DFT results

Task: estimate the DFT (r2SCAN) result for monoclinic ordered Zr<sub>0.75</sub>Ti<sub>0.25</sub>Te<sub>3</sub> [Cm] (remark: doubtful: it includes the strain energy of another functional's geometry).
Answer: mixing energy relative to ZrTe<sub>3</sub> and TiTe<sub>3</sub> in the P21/m structure 5.450 meV atom⁻¹

Task: estimate the HSE06+D3(BJ) result for triclinic ordered Zr<sub>0.5</sub>Ti<sub>0.5</sub>Te<sub>3</sub> [P-1] (remark: doubtful: it includes the strain energy of another functional's geometry).
Answer: mixing energy relative to ZrTe<sub>3</sub> and TiTe<sub>3</sub> in the P21/m structure 10.53 meV atom⁻¹

Task: estimate the PET-OMat-S (machine-learned potential) result for monoclinic ordered Zr<sub>0.25</sub>Ti<sub>0.75</sub>Te<sub>3</sub> [Cm] (remark: doubtful: it includes the strain energy of another functional's geometry).
Answer: mixing energy relative to ZrTe<sub>3</sub> and TiTe<sub>3</sub> in the P21/m structure 7.610 meV atom⁻¹